formula & case & theory & remark & result \\
\hline
4-layer WS2 slab in the AbA-BcB-CaC-AcA configuration & stacking listed bottom to top, anions in uppercase & DFT-LDA & not checked against measurements & out-of-plane distance between the interfacial atomic planes of layers 1 and 2 from the bottom 2.936 angstrom; out-of-plane distance between the interfacial atomic planes of layers 2 and 3 from the bottom 2.940 angstrom; out-of-plane distance between the interfacial atomic planes of layers 3 and 4 from the bottom 2.942 angstrom \\
4-layer stack of BN in Ab Ca Bc Cb stacking & stacking listed bottom to top, anions in uppercase & DFT-LDA & not checked against measurements & out-of-plane distance between the interfacial atomic planes of layers 1 and 2 from the bottom 3.228 angstrom; out-of-plane distance between the interfacial atomic planes of layers 2 and 3 from the bottom 3.228 angstrom; out-of-plane distance between the interfacial atomic planes of layers 3 and 4 from the bottom 3.248 angstrom \\
a 5-layer stack of WSe2 in AbA BcB CaC AcA CbC stacking & sites lettered from the bottom, anions in capitals & rev-vdW-DF2 & not checked against measurements & out-of-plane distance between the interfacial atomic planes of layers 1 and 2 from the bottom 3.185 angstrom; out-of-plane distance between the interfacial atomic planes of layers 2 and 3 from the bottom 3.185 angstrom; out-of-plane distance between the interfacial atomic planes of layers 3 and 4 from the bottom 3.178 angstrom; out-of-plane distance between the interfacial atomic planes of layers 4 and 5 from the bottom 3.186 angstrom \\